La2PtAuAl6 in Cm (at 1 GPa) was studied in DFT (PBEsol), where its distance from gold to the furthest atom in its first coordination sphere equals 2.553 Å and its dilatation ΔV/V equals -1.026 %.
Within PBE+D3(BJ), ordered GaSe0.625S0.375 in Cm, no. 8 (-1.2% biaxial strain in the (100) plane) is found to have a strain energy per atom of 2.834 meV/atom and a half-trace of the in-plane stress tensor (compression negative) of -1.492 GPa.
La4BiSb in Fmm2, no. 42 was studied in r2SCAN+SOC, where its average DOS within approximately ±0.4 eV of the Fermi level equals 1.079 states/eV per atom.
Within PBE+D3(BJ), ordered InSe0.5S0.5 in P-1, no. 2 is found to have an effective mass of electrons of 0.25 m0.
HgGa2S4 in Aem2, no. 39 was studied in DFT (PBEsol) (remark: doubtful), where its average nearest-neighbor distance equals 2.301 Å.
Within AM05, rocksalt VH in Fm-3m, no. 225 is found to have an average DOS within approximately ±0.2 eV of the Fermi level of 0.765 states/eV per atom and a Fermi-surface average of v_F of 3.120 10⁵ m/s.
Within PET-OMat-S (machine-learned potential), a freestanding sheet of Sb2Te3 (+0.8% uniaxial strain along a shortest lattice vector) is found to have a strain energy per atom of 0.325 meV/atom and a uniaxial stress as force per unit width (positive for tension) of 0.359 N/m.
Within DFT (PBE), monoclinic ZnWO4 (+2% uniaxial strain along [010]) is found to have a distance from zinc to the furthest atom in its first coordination sphere of 2.331 Å and a mean transverse strain ε_trans of -0.504 %.
Within HSE06+D3(BJ), CdCuF3 in P2/m, no. 10 (on the lattice of CaCuF3) is found to have a calculated minimum direct band gap of 3.038 eV.
antiperovskite Mn3ZnC (no spin) was studied in DFT (PBEsol) (remark: doubtful: it includes the strain energy of another functional's geometry), where its total energy relative to the ferromagnetically initialized calculation equals 157.8 meV per Mn atom.
Within DFT (PBE), TiCo2Al2 in I4/mmm, no. 139 (-1% biaxial strain in the (001) plane) is found to have a net magnetic moment μ of 0.52 μ_B/atom.
In the lab, unstrained InN (P63mc) shows a band gap of 0.7 eV (300 K, direct). Within WC, InN (+1.5% uniaxial strain along [1-100], other dimensions held) is found to have a calculated band gap E_g of 0.00 eV.
In2GaAlSbAs3 in Pmm2, no. 25 (-2% uniaxial strain along [010]) was studied in HSE06 hybrid DFT, where its calculated minimum direct band gap equals 0.895 eV.
Within DFT (PBEsol), NbW2Mo in Cmm2 (-2% biaxial strain in the (010) plane) is found to have an a-axis lattice constant of 3.107 Å, a lattice parameter b of 4.574 Å, a c-axis lattice parameter of 8.800 Å, a theoretical density of 14.78 g/cm3, an average nearest-neighbor distance of 2.672 Å and a minimum first-shell distance around W of 2.653 Å.
Si4CGe3 in Amm2 (-1% uniaxial strain along [010]) was studied in MACE-MPA-0 (machine-learned potential), where its strain energy per atom equals 0.634 meV/atom and its uniaxial tensile stress (negative in compression) equals -1.104 GPa.
WMnCo2P2 in Pmn21 (+3% biaxial strain in the (100) plane, other dimensions held) was studied in DFT (PBEsol), where its net magnetic moment μ equals 0.60 μ_B/atom.